Calculated properties

crystal, space group, case, theory, remark, result
"hydroxylated bixbyite In2O3(111), with 3.4 bridging OH per nm²", -, "surface In atom (bonded to 5 O, and to Cl of the adsorbate; 1.7 Å below the adsorbate-free surface's top heavy atom; one of 2 alike) beside reacted SiMe3Cl (split into C3H9Si (on O) and Cl (on In)), coverage 0.56 per nm²", HSE06 ΔSCF on r2SCAN+rVV10 geometries, "its lab check passed, but had no case like this; other products may be lower", ΔBE(In 3d5/2) vs. the substrate peak 0.42 eV
zincblende GaSb, F-43m, "antimony vacancy, charge -1, atom: Sb with 4 Ga at 2.64 to 2.70 Å, 4.3 Å from the defect", PBEsol ΔSCF on r2SCAN geometries, "such values missed their lab check, which had only other elements; metastable, as the same atoms form a lower defect; one k-point can split like atoms by about 0.3 eV", Sb 3d core-level shift (CLS) referenced to the ideal bulk crystal -0.35 eV
Ti3SiC2, P63/mmc, "Os migration by the vacancy mechanism, on Si's site, paired with a vacancy of Si", PBEsol on r2SCAN geometries, not checked against measurements; activation energies built on it missed their lab check, Em in the (001) plane 0.81 eV; energy of the highest solute–vacancy exchange transition state above the lowest-energy solute–vacancy pair 0.57 eV
the aqueous cleavage of the Si-Si bond of SiH2(SiH3)-SiH3 (a cluster model of silicon) by F⁻, -, "no further explicit waters, etchant at 1 mol/L, associative path", PBE0-D3(BJ)/SMD//B3LYP-D4, "this method missed its lab check; rough, as its top isn't a saddle; with so few waters the barrier may be far off", activation free energy at 25 °C (largest rise from the reactants or any earlier minimum) 62.0 kJ mol⁻¹; log10 of the Eyring rate constant per bond (s⁻¹) at 25 °C and 1 M etchant 1.9
formation of AlH2* and hfac* from AlH2(hfac)* on the Cu(111) substrate, -, hfac: hexafluoroacetylacetonate, harmonic transition-state theory on rev-vdW-DF2, this method missed its lab check on barriers; DFT didn't follow the whole path, "log10(k_rev/s⁻¹) at 300 °C, per site at unit coverages 12.1; common logarithm of the reaction probability per molecule striking the surface from the gas at 300 °C -7.7"
(101) surface of α-cristobalite SiO2 with a single-silanol density of 4.9 nm⁻², -, "C atom (in C12H15HfO; bonded to 3 H and C; one of 2 alike) of the adsorbed product of the step O-Hf(MeCp)2(OMe)* + H2O → O-Hf(MeCp)2(OH)* + MeOH (earlier: Hf(MeCp)2Me(OMe) binds at O-H and loses Me as CH4), coverage 0.61 per nm²", PBEsol ΔSCF on r2SCAN+rVV10 geometries, not checked against measurements; the product may have lower forms, core-level C 1s binding-energy shift (relative to C bonded to 3 H and C in gaseous Hf(MeCp)2Me(OMe)) 0.14 eV
NH3* → NH2* + H* on Ir(111) at an hfac precoverage of 1.9 nm⁻², -, "1.61 nm² cell, hfac: hexafluoroacetylacetonate", harmonic transition-state theory on optB88-vdW//rev-vdW-DF2, "the same calculation in rev-vdW-DF2 missed its lab check on clean surfaces' barriers; the layer rearranges into a higher form than its reference, and a lower one may exist", "log10(k_rev/s⁻¹) at 300 °C, per site at unit coverages 4.9"
2H-AlN, -, "nitrogen-site silicon, charge -1", PBEsol (partly with r2SCAN force constants) + T-matrix, not checked against measurements; the defect's scattering is probably a little low; a charged defect's resonance can depend on the cell's size; the change in the bonds probably reaches beyond the atoms calculated, "first (lowest) phonon-scattering resonance frequency, from phase shifts, whether sharp or broad 4.6 THz"
an extra S atom in amorphous TaN, -, "in one cell, at the most stable site, with nearby atoms Ta 2.37, Ta 2.43, Ta 2.46, Ta 2.67 Å away", DFT-r2SCAN, "a most stable site has a host atom moved to another place, and a lower one may have been missed; a learned potential made the glass", Bader charge on S -1.15 e; approx. partial volume V_S 7.2 Å3; largest shift in a host atom's position (one nitrogen atom) 2.35 Å
"hydroxylated hexagonal La2O3(0001), with 10.0 OH per nm²", -, "C atom (in C7H11NZr; bonded to 3 H and N; one of 2 alike) of the adsorbed product of the step O-H* + O-Zr(C5H5)(NMe2)2* → (O)2Zr(C5H5)(NMe2)* + HNMe2 (earlier: ZrCp(NMe2)3 binds at O-H and loses NMe2 as HNMe2), coverage 0.83 per nm²", r2SCAN ΔSCF on r2SCAN+rVV10 geometries, "not checked against measurements; one of several forms of this termination; the surface is metastable, as it has a lower form; the product may have lower forms; a little less sure, as it converged slowly", shift in C 1s binding energy from that of C bonded to 3 H and N in tris(dimethylamido)cyclopentadienylzirconium vapour -1.80 eV; screening contribution to the C 1s CLS vs. C bonded to 3 H and N in gas-phase cyclopentadienyl tris(dimethylamido)zirconium -0.99 eV
Si(001)–Si4O5N2 interface, -, "interstitial H (charge -1; 0.1 Å into the amorphous Si4O5N2 from the interface; nearest its centre are H at 0.0 Å, Si at 1.5 Å and O at 2.4 Å) in a stack", PBEsol on HSE06 geometries, atoms' shifts narrowly missed their lab check; one small model of the interface, "defect-induced initial-state Si 2p core-level shift for one atom 1.5 Å from the defect center -1.25 eV; defect-induced chemical shift of the oxygen 1s binding energy (initial state, one atom, lower-valued of 2 environments at 2.4 Å from the defect centre) -0.97 eV; initial-state O 1s core-level shift (CLS) in binding energy due to the defect for a single atom at 2.4 Å from its centre (higher in value of 2 inequivalent sites there) -0.63 eV; defect-induced initial-state N 1s core-level shift for one atom 2.5 Å from the defect center -0.57 eV; defect-induced initial-state Si 2p core-level shift for one atom 2.9 Å from the defect center -0.73 eV; defect-induced initial-state Si 2p core-level shift for one atom 3.0 Å from the defect center -0.26 eV"
amorphous InGaZnO_x (In/Ga/Zn molar ratio 4/1/1), -, interstitial H (charge -1), DFT-r2SCAN, "not checked against measurements; a learned potential made the glass; without the cell's charged background, about 0.2 eV higher per unit of positive charge; with the core hole its sign may differ; some sites aren't minima in HSE06; some sites include a lasting rearrangement of the glass; most sites probably have a lower form", "initial-state O 1s ⟨EB(with defect) − EB(without defect)⟩ over the same O atoms within 4 Å of the defect (average of 28 sites) -0.06 eV; ΔBE(O 1s) (initial state, with defect minus without for the same atoms, mean over O at r ≤ 4 Å from the defect, min over 28 sites) -0.23 eV; ΔBE(O 1s) (initial state, with defect minus without for the same atoms, mean over O at r ≤ 4 Å from the defect, max over 28 sites) 0.30 eV"
amorphous In-Ga-Zn oxide (In:Ga:Zn = 10:1:1), -, "O atom (bonded to 2 In and 1 Zn; 3.77 Å from the defect) at an O vacancy holding two H (charge +2; as one H on metal and a hydroxyl; the missing O was bonded to 2 In and 1 Ga; nearest metals Ga at 1.8 Å, In at 2.0 Å, In at 2.3 Å, In at 3.2 Å and In at 3.5 Å)", LAK on r2SCAN geometries, such values missed their lab check; a learned potential made the glass, ¹⁷O quadrupolar coupling constant C_Q 3.69 MHz
BN, -, "B primary knock-on atom (PKA), hexagonal BN structure, bonded to 3 N, 192-atom cell at 0 K, at r2SCAN+rVV10's lattice, kicked along [-0.46 -0.54 1 -0.4], 46° from pointing at a bonded neighbour, on a line that passes 1.0 Å from the N atom 1.0 Å ahead", r2SCAN molecular dynamics, not checked against measurements; from the kinematics of one head-on collision with a free atom, E_min of Xe ions to transfer Ed (any surviving defect) 84.3 eV; E_min of electrons to transfer Ed (any surviving defect) 106 keV
gas-phase ion-pair formation e⁻ + SiCl3(NMe2) → SiCl3⁻ + NMe2⁺ (rearranged) + e⁻, -, -, PBE0-D3(BJ)//ωB97X-D3(BJ), not checked against measurements, thermochemical threshold Eth(0 K) 7.04 eV
amorphous Ga-Zn mixed oxide with a molar Ga-to-Zn ratio of 1:1, -, "O atom (bonded to 2 Ga and 1 Zn; to 3 Ga and 1 Zn without the defect; 2.84 Å from the defect) at an O vacancy (charge +2; the missing O was bonded to 2 Ga and 1 Zn; nearest metals Zn at 2.1 Å, Ga at 2.1 Å, Ga at 2.5 Å, Ga at 3.1 Å and Ga at 3.7 Å)", LAK on r2SCAN geometries, such values missed their lab check; a learned potential made the glass; includes a lasting rearrangement of the glass, ¹⁷O quadrupolar coupling constant C_Q -3.91 MHz